Calculated properties

- RhPd2Sn in P4/mmm: r²SCAN+rVV10 mean atomic volume 15.5 Å³ per atom
- ZrTiTa4Mo6 in C2/m: PET-OMat-S (machine-learned potential) mean atomic volume 17.0 Å³ per atom